Calculated properties

NiSb [F-43m, cubic]; DFT (LDA); density of states within about 0.2 eV of the Fermi energy: 0.770 states/eV per atom; Fermi velocity averaged over the Fermi surface: 7.276 10⁵ m/s; structural energy difference relative to the P63/mmc form: 545.7 meV/atom